Rb4Au2IBr (P2/m)
functional: r2SCAN+rVV10
volume: 42.4 Å³ per atom

BaSc2S4 (Cmcm)
functional: r²SCAN
field gradient Vzz (Ba): -6.11 ×10²¹ V/m²
field gradient's asymmetry (Ba): 0.70
quadrupole coupling size (Ba): 34.9 MHz
highest NQR line (Ba): 18.8 MHz
field gradient Vzz (Sc): -3.09 ×10²¹ V/m²
field gradient's asymmetry (Sc): 0.40

ZnMn3N2 (P63/mmc)
functional: r²SCAN
formation energy: -0.45 eV per atom

YPt2Ge (Pnma)
functional: r²SCAN
formation energy: -1.10 eV per atom

La2Ag2Al3 (C2/m)
functional: r²SCAN
formation energy: -0.39 eV per atom

C11H11NO2 (P21/m)
functional: HSE06
calculated least direct gap: 3.97 eV
calculated band gap with spin-orbit coupling: 3.90 eV

NiMn3Sn2(PO4)6 (P1)
functional: r2SCAN+U
volume: 12.2 Å³ per atom

NaAgSe (P4/nmm)
functional: r²SCAN
distance to the next valence band: 0.00 eV

Ca2PdPtGe4 (Amm2)
functional: r²SCAN
shear modulus: 29.1 GPa
Young's modulus: 76.8 GPa
Poisson ratio: 0.32
density: 7.23 g/cm³
hydrostatic bulk modulus: 61.0 GPa
universal anisotropy index: 1.7

Au6Zn12Sn (R-3m)
functional: r²SCAN
electrons per atom (filled shells, Au 5d): 9.8
band centre from the Fermi level (filled shells, Au 5d): -5.12 eV
electrons per atom (filled shells, Zn 3d): 10
band centre from the Fermi level (filled shells, Zn 3d): -7.60 eV
electrons per atom (filled shells, Sn 5s): 1.9
band centre from the Fermi level (filled shells, Sn 5s): -7.26 eV

Y6Bi2SbTe3 (C2/m)
functional: r2SCAN+rVV10
nearest neighbours (Y–Sb): 3.03 Å
nearest neighbours (Y–Bi): 3.09 Å
nearest neighbours (Y–Te): 3.11 Å

Na3Cu4S4 (Pbam)
functional: r²SCAN
permittivity at 633 nm (ε1): 5.3
permittivity at 633 nm (ε2): 0.56